Simulation summary

With r2SCAN meta-GGA, we obtain for trigonal silver fulminate (AgCNO) a hole mass (in the ab plane) of 11 m_e and a hole mass (along c) of 2.5 m_e.

With r2SCAN meta-GGA, we obtain for Li6NClF2 (space group C2/m) a hole mass (along b) of 1.6 m_e, a hole mass (at 11° from c) of 5.1 m_e and a hole mass (at 11° from the normal to the bc plane) of 22 m_e.

Calculations on SrPbHg2F8 (space group I-4m2) with r2SCAN meta-GGA yield a hole mass (in the ab plane) of 2.1 m_e.

With r2SCAN+rVV10, we obtain for Bi4SiSe7 (space group P-3m1) a hole mass (in the ab plane) of 0.92 m_e and a hole mass (along c) of 1.4 m_e.